{"compound": "Ag5CuSn2", "space_group": "Pm", "system": "-1% uniaxial strain along [100]", "method": "PBEsol", "average DOS within approximately ±0.2 eV of the Fermi level [states/eV per atom]": 0.254, "strain energy Es [meV/atom]": 0.478, "σ (uniaxial, tension positive) [GPa]": -0.859}